Calculated properties

strontium tellurate (SrTeO4) (C2/c) by PBEsol → effective mass of electrons 0.41 mₑ
CaGeO3 perovskite (Pnma), Se substituting for Ge, 1 in 8 by r2SCAN+rVV10 → calculated maximum bandgap in the neighbourhood of the Fermi energy 2.784 eV, calculated energy of the lowest unoccupied state relative to the highest occupied state 2.784 eV
zirconium monosulfide (ZrS) (P4/nmm), rhenium-for-zirconium substitution (Re_Zr), 1-in-16 replacement by HSE06 → DOS within ~0.4 eV of E_F 0.370 states/eV per atom
Ta2Sn3Se10 (P-1), Bi substituting for Sn (site 1 of 2), 1 in 6 by HSE12 → DOS within ~0.4 eV of E_F 0.161 states/eV per atom
SnMg2SiAs4 (I-4) by r2SCAN → heat of formation -0.42 eV/atom
Ti4C2AsSe (P-6m2), neutral Ti interstitial, 32-atom cell, from the pure elements by PET-OMAD-S (machine-learned potential) → defect formation energy 3.48 eV
tetragonal barium dioxide, titanium-for-barium substitution (Ti_Ba), 1-in-8 replacement by HSE06 → calculated maximum bandgap in the neighbourhood of the Fermi energy 4.005 eV, calculated energy of the lowest unoccupied state relative to the highest occupied state 4.005 eV
RuCu4Ni4 (I4/mmm) by PBEsol → second-order elastic constant C13 174.7 GPa, second-order elastic constant C33 263.0 GPa, second-order elastic constant C44 115.8 GPa, max. Γ phonon freq. (computed cell) 256.5 cm⁻¹, maximum atom-resolved spin moment 1.202 Bohr magnetons, RuNi8–RuCu8 mixing energy (I4/mmm endmembers as reference) 47.15 meV per atom
Sr3BaSe3Te (Pmmm) by WC (remark: doubtful: it includes the strain energy of another functional's geometry) → Ba4Se3Te–Sr4Se3Te mixing energy (Pmmm endmembers as reference) 4.661 meV per atom
SrPtGa (P-6m2), (11-20) surface, 6.5 Å film by r2SCAN (remark: doubtful) → DOS within ~0.2 eV of E_F 0.535 states/eV per atom
Cu13Pd3 (Amm2) by vdW-DF3-opt2 → DOS within ~0.4 eV of E_F 0.310 states/eV per atom
Cu2NiIrSc4 (R-3m) by HSE06 → DOS within ~0.4 eV of E_F 0.521 states/eV per atom